DFT results

r2SCAN+D3(BJ) gives Ga2AlSb3 [P3m1] a hole mass (harmonic mean over directions) of 0.110 m_e. GGA-PBEsol gives HfZrN2O [Cm] (+4.5% biaxial strain in the (010) plane, other dimensions held) a hole mass (harmonic mean over directions) of 1.063 m_e, an energy relative to the unstrained cell of 72.43 meV/atom and a mean in-plane stress, positive in tension of 19.96 GPa. PW91 gives CsCl-type RbBr (+1.5% uniaxial strain along [110]) (remark: doubtful) a hole mass (harmonic mean over directions) of 1.138 m_e. GLLB-SC predicts that Ga2PAs [Pm] (+1.2% biaxial strain in the (010) plane) has a hole mass (harmonic mean over directions) of 0.193 m_e. PBE+D3 predicts that Zn2GeSiN4 [Pc] has a hole mass (harmonic mean over directions) of 1.075 m_e. RPBE gives ZrSi2O6 [C2] (+2% uniaxial strain along [100]) a hole mass (harmonic mean over directions) of 3.106 m_e, an energy relative to the unstrained cell of 1.381 meV/atom and a uniaxial stress, positive in tension of 1.390 GPa. r²SCAN predicts that LuYO2F2 [R3m] (remark: doubtful) has a hole mass (harmonic mean over directions) of 3.608 m_e. GGA-PBE gives BaSrHf2O6 [P4/mmm] (remark: doubtful) a hole mass (harmonic mean over directions) of 1.269 m_e. PBE+D3(BJ) predicts that CuInCl4 [P2/m] (remark: doubtful) has a hole mass (harmonic mean over directions) of 4.101 m_e. GGA-PBE gives KNO3 [R3m] (remark: doubtful) a hole mass (harmonic mean over directions) of 3.811 m_e. r2SCAN+SOC predicts that In3B2N5 [R3m] has a hole mass (harmonic mean over directions) of 0.252 m_e. PW91 gives Ge3SiO8 [P2/m] (+2% biaxial strain in the (100) plane, other dimensions held) a hole mass (harmonic mean over directions) of 1.477 m_e, an energy relative to the unstrained cell of 12.50 meV/atom and a mean in-plane stress, positive in tension of 10.72 GPa.